Calculated properties

[LDA] Mn5Pt [Cmmm]: density of states within about 0.4 eV of the Fermi level = 1.176 states/eV per atom, largest spin moment on one atom = 2.096 μB
[BLYP] Nb4Mo8IrRh3 [Cm, monoclinic]: density of states within about 0.4 eV of the Fermi level = 1.132 states/eV per atom
[r²SCAN] Ti8CuPdZn2 [I4/mmm, tetragonal]: density of states within about 0.4 eV of the Fermi level = 0.707 states/eV per atom
[mBEEF] Pd9SnPb2 [P-3m1]: density of states within about 0.4 eV of the Fermi level = 0.462 states/eV per atom
[vdW-DF-C09] Zr2CrWTa4C8 [P-1, triclinic]: density of states within about 0.4 eV of the Fermi level = 0.349 states/eV per atom, spin polarisation near the Fermi level = 0.66 %, largest spin moment on one atom = 1.891 μB
[GGA-PBEsol] HfTiAu8Zn6 [Cmmm, orthorhombic], -1.2% [100] uniaxial strain: density of states within about 0.4 eV of the Fermi level = 0.449 states/eV per atom, energy relative to the unstrained cell = 0.436 meV/atom, uniaxial stress, positive in tension = -0.431 GPa
[r²SCAN] Pd8Zn2Pb [C2/m, monoclinic]: density of states within about 0.4 eV of the Fermi level = 0.470 states/eV per atom
[GGA-PBEsol] Mo3VS8 [P-6m2, hexagonal], biaxial ε_∥ = -0.75%, (0001) plane: density of states within about 0.4 eV of the Fermi level = 0.191 states/eV per atom, spin polarisation near the Fermi level = -8.72 %, largest spin moment on one atom = 0.510 μB
[r²SCAN] Co6GaAl5 [Cmmm, orthorhombic], biaxial ε_∥ = -0.5%, (001) plane: density of states within about 0.4 eV of the Fermi level = 0.467 states/eV per atom, energy relative to the unstrained cell = 0.667 meV/atom, mean in-plane stress, positive in tension = -1.807 GPa
[TASK] Ba3SrRh2O9 [P-3m1, trigonal], under 6 GPa pressure: density of states within about 0.4 eV of the Fermi level = 0.289 states/eV per atom, spin polarisation near the Fermi level = -90.41 %, largest spin moment on one atom = 1.170 μB
[optPBE-vdW] Cu2PtNiAl4 [Imma, orthorhombic]: density of states within about 0.4 eV of the Fermi level = 0.246 states/eV per atom
[r²SCAN] Fe3Sn4 [C2/m, monoclinic]: density of states within about 0.4 eV of the Fermi level = 0.477 states/eV per atom, largest spin moment on one atom = 2.680 μB
[r²SCAN] RuRh2In3 [I4/mmm, tetragonal], (001)-plane biaxial strain: +2.25%, cell clamped out of plane: density of states within about 0.4 eV of the Fermi level = 0.336 states/eV per atom, energy relative to the unstrained cell = 18.60 meV/atom, mean in-plane stress, positive in tension = 7.881 GPa
[HSE12] La12AlSn3 [P4/mmm]: density of states within about 0.4 eV of the Fermi level = 0.854 states/eV per atom
[HSE06] Y5Ti3N8 [R-3m, rhombohedral], ordering with C2/m symmetry, 50% of pairs unlike: density of states within about 0.4 eV of the Fermi level = 0.227 states/eV per atom, energy relative to the R-3m order = 0.000 meV/atom
[LDA] ordered In2.5Ga0.5Te4 [I-4, tetragonal], under 1.5 GPa pressure: density of states within about 0.4 eV of the Fermi level = 0.280 states/eV per atom
[GGA-PBEsol] Ti8Fe6IrPt [I4/mmm, tetragonal], (110)-plane biaxial strain: -3%, cell clamped out of plane: density of states within about 0.4 eV of the Fermi level = 0.758 states/eV per atom, energy relative to the unstrained cell = 39.56 meV/atom, mean in-plane stress, positive in tension = -17.20 GPa
[GGA-PBEsol] CoNi4Ru2Al4 [P3m1], +0.75% shear strain between [11-20] and [1-100]: density of states within about 0.4 eV of the Fermi level = 0.947 states/eV per atom, spin polarisation near the Fermi level = -8.87 %, largest spin moment on one atom = 0.298 μB, energy relative to the unstrained cell = 0.146 meV/atom, shear stress = 0.494 GPa
[rSCAN] WTaSi4C6 [P3m1, trigonal]: density of states within about 0.4 eV of the Fermi level = 0.276 states/eV per atom
[GGA-PBEsol] Ti8MnWCo2 [C2/m, monoclinic], applied [100]–[010] shear of +4.5%: density of states within about 0.4 eV of the Fermi level = 1.310 states/eV per atom, energy relative to the unstrained cell = 7.577 meV/atom, shear stress = 3.732 GPa
[GGA-PBEsol] Gd6As2P3Te [C2/m, monoclinic]: density of states within about 0.4 eV of the Fermi level = 0.621 states/eV per atom, spin polarisation near the Fermi level = -64.55 %, shear modulus (Hill average) = 52.56 GPa, Young's modulus (Hill average) = 129.4 GPa, largest spin moment on one atom = 6.965 μB, Poisson's ratio (Hill average) = 0.231
[MVS] Ti4InO3 [P63/mmc, hexagonal]: density of states within about 0.4 eV of the Fermi level = 0.538 states/eV per atom
[GGA-PBEsol] Ag3Ge [Pmmn]: density of states within about 0.4 eV of the Fermi level = 0.265 states/eV per atom
[MS-B86bl] MgGeAl2In2Te8 [Cm, monoclinic]: density of states within about 0.4 eV of the Fermi level = 0.173 states/eV per atom
[OFR2] MnPdTe [R3m, rhombohedral]: density of states within about 0.4 eV of the Fermi level = 0.164 states/eV per atom, largest spin moment on one atom = 4.191 μB
[r²SCAN] BaMo2O5 [C2/m, monoclinic]: density of states within about 0.4 eV of the Fermi level = 0.349 states/eV per atom
[WC] TiHf2VO8 [C222]: density of states within about 0.4 eV of the Fermi level = 0.279 states/eV per atom, spin polarisation near the Fermi level = 94.42 %, largest spin moment on one atom = 0.919 μB
[SOGGA] Co3Ni8 [C2/m]: density of states within about 0.4 eV of the Fermi level = 1.276 states/eV per atom, spin polarisation near the Fermi level = -68.63 %, largest spin moment on one atom = 1.709 μB
[r²SCAN] DyPtSb [I-4m2], at 3 GPa: density of states within about 0.4 eV of the Fermi level = 1.175 states/eV per atom, largest spin moment on one atom = 4.708 μB
[GGA-PBEsol] Ti3Se5 [C2/c, monoclinic], +3.6% strain along the [010] axis, no transverse cell relaxation: density of states within about 0.4 eV of the Fermi level = 0.671 states/eV per atom, energy relative to the unstrained cell = 8.562 meV/atom, uniaxial stress, positive in tension = 4.211 GPa
[GGA-PBEsol] CaUSi4 [I-4m2, tetragonal]: density of states within about 0.4 eV of the Fermi level = 1.166 states/eV per atom, spin polarisation near the Fermi level = 37.13 %, largest spin moment on one atom = 1.626 μB, energy relative to the Pmma order = 11.46 meV/atom
[GAM] Ti6AlGa2N3 [C2/m, monoclinic]: density of states within about 0.4 eV of the Fermi level = 0.500 states/eV per atom